Calculated properties

We ran RPBE on Si3N4 in P6_3/m, hexagonal (β-Si3N4 structure, uniaxial tensile stress along [10-10]) and found that its σ_true (tension, ε = 1%) is 3.14 GPa, its σ_true (tension, ε = 2.5%) is 7.97 GPa, its σ_true (tension, ε = 5%) is 16.0 GPa, its σ_true (tension, ε = 7.5%) is 24.1 GPa, its σ_true (tension, ε = 10%) is 31.8 GPa and its σ_true (tension, ε = 12.5%) is 39.0 GPa. When a neutral Be atom interacting with a neutral Cs atom in vacuum (zero of energy at infinitely separated atoms, lowest electronic state obtained) is calculated with scalar-relativistic PBE0 (remark: not checked against measurements), the energy relative to the separated atoms at R = 2.6 Å is 0.470 eV, the energy relative to the separated atoms at R = 2.8 Å is 0.195 eV, the energy relative to the separated atoms at R = 3 Å is 0.050 eV and the energy relative to the separated atoms at R = 3.25 Å is -0.175 eV. When the reaction H2O(g) → OH* + H* (dissociative adsorption) at the two atoms of one dimer (bare Ge and bare Ge) on 2×1 reconstruction of the clean Si(001) surface (2.36 nm² supercell) is calculated with r²SCAN+rVV10, the difference in zero-point energy between the transition state and the separated reactants is -0.06 eV and the ΔE_ZPE of the product state, referenced to the separated reactants is 0.00 eV. We ran scalar-relativistic MP2 on a neutral Al atom interacting with a neutral Y atom in vacuum (lowest electronic state found, head-on collision, vs. center-of-mass energy) (remark: not checked against measurements) and found that its apsis of the collision at 1 eV is 2.142 Å, its apsis of the collision at 3 eV is 1.918 Å, its apsis of the collision at 10 eV is 1.607 Å, its apsis of the collision at 30 eV is 1.326 Å, its apsis of the collision at 100 eV is 1.020 Å and its apsis of the collision at 300 eV is 0.735 Å. When CH3N(CH2)CH2CH2N(CH3)CH3(ads) → CH3N(CH)CH2CH2N(CH3)CH3(ads) + H(ads) on CoAl(110) with mixed Al/Co termination is calculated with harmonic transition-state theory on optB88-vdW//rev-vdW-DF2 (remark: the same calculation in rev-vdW-DF2 missed its lab check on barriers), the base-10 logarithm of the forward reaction rate constant in s⁻¹ at 200 °C is 11.1, the base-10 logarithm of the forward reaction rate constant in s⁻¹ at 300 °C is 11.5, the base-10 logarithm of the forward reaction rate constant in s⁻¹ at 400 °C is 11.8 and the common logarithm of the rate constant of the back reaction in s⁻¹ per site, at 300 °C and unit coverages is 6.2. When the aqueous species Ag(NH3)2⁺ (linear complex, total spin 0) is calculated with ωB97M-V/SMD//B3LYP-D4 with no outer waters, the Wiberg index of the silver–ammine bond is 0.29. We ran ωB97M-V//ωB97X-D3(BJ) on gaseous InMe2(NHtBu) (name: (tert-butylamido)dimethylindium) and found that its excess-electron orbital RMS radius (optimised anion) is 2.4 Å. When a Ga atom (neighbours O at 1.83, 1.83 and 1.88 Å; nearest metal Zn at 2.83 Å; 1.61 Å from the defect) with the most spin in its sphere at an O vacancy (charge +1; the missing O was bonded to 1 In, 1 Ga and 2 Zn; nearest metals Ga at 1.6 Å, Zn at 2.1 Å, In at 2.3 Å, Zn at 2.7 Å and Ga at 3.4 Å) in InGaZnO4 quenched into the amorphous state at 270 K ps⁻¹ is calculated with DFT-r2SCAN (remark: not checked against measurements; a learned potential made the glass; the structure isn't a minimum in HSE06; this method's Ga and In couplings were 30 to 70% too small in two measured radicals; the isotropic part lacks core polarization; this form is never the stable one in HSE06), the isotropic ⁶⁹Ga hyperfine interaction A_iso is 1669 MHz, the ⁶⁹Ga hyperfine tensor eigenvalue closest to zero is 1601 MHz, the gallium-69 principal hyperfine parameter A of intermediate magnitude is 1603 MHz and the principal value of A(⁶⁹Ga) with the largest magnitude is 1802 MHz. When the reaction C2H2N3* + H* → triazole at a full inhibitor layer of 1,2,4-triazole (bound by triazole + OH* → C2H2N3* + H2O; 2.7 per nm²) on non-crystalline Al2O3 with 7.2 surface OH groups per square nanometer (surface cell area 1.11 nm²) is calculated with transition-state theory on r²SCAN+rVV10 (remark: this method missed its lab check on layers' densities and losses; one patch of a glass that a learned potential made; the slab has a lower form; with estimated vibrations), the lg(r_net / s⁻¹) per site, competing pathways excluded, T = 150 °C is -16.6, the lg(r_net / s⁻¹) per site, competing pathways excluded, T = 250 °C is -10.1, the lg(r_net / s⁻¹) per site, competing pathways excluded, T = 350 °C is -5.8 and the lg(r_net / s⁻¹) per site, competing pathways excluded, T = 450 °C is -2.8. When the reaction Ru(tmm)(CO)3 → Ru(tmm)(CO)2* + CO (Ru(tmm)(CO)3 = tricarbonyl(trimethylenemethane)ruthenium) at a full inhibitor layer of pivalic acid (bound by tBuCOOH + OH* → C5H9O2* + H2O; 0.7 per nm²) on methylated amorphous SiO2 as a model for SiOCH, with 2.8 Si–CH3 nm⁻² and 1.4 OH nm⁻² (surface cell area 1.45 nm²) is calculated with HSE06-D3(BJ)//r²SCAN+rVV10 (remark: not checked against measurements; a spectator ligand has slipped on or left its metal; from a constrained structure, not a true saddle; one patch of a glass that a learned potential made; the constraint may raise the top; the slab may have a lower form; the true top may be higher), the saddle-point energy relative to the isolated reactants is 1.77 eV, the activation energy from the adsorbed state is 2.40 eV and the transition-state destabilization by the inhibitor (positive if raised), inhibited minus uninhibited surface at their respective best sites is 0.62 eV. We ran r²SCAN ΔSCF on r²SCAN+rVV10 geometries on a surface W atom (bonded to 10 W, and to Hf of the adsorbate; level with the adsorbate-free surface's top heavy atom) beside the adsorbed product of the step HfCl4 → HfCl3* + Cl* on adsorbate-free W (110) facet (surface coverage 0.88 nm⁻²) (remark: its lab check passed, but had no case like this; the product may have lower forms) and found that its W 4f7/2 binding energy (referenced to the Fermi level, calibrated to one measured line) is 30.86 eV, its W 4f7/2 binding energy shift relative to the substrate peak is -0.53 eV, its W 4f7/2 XPS shift due to initial-state effects, measured from the substrate's own peak is -0.47 eV and its W 4f7/2 XPS shift due to final-state effects, measured from the substrate's own peak is -0.06 eV. When P21/c HfO2 with 6.25% of the cations replaced by In, charge-balanced by O vacancies at 1.56% site concentration (polar-phase (111) in-plane lattice, ε_∥ = 0%, this phase in its lowest-energy epitaxial orientation, single quasirandom Hf30In2O63 supercell) is calculated with r²SCAN+rVV10 (remark: the monoclinic phase is strongly distorted), the density (ρ) is 9.769 g/cm3 and the effective polar phonon wavenumber is 269 1/cm.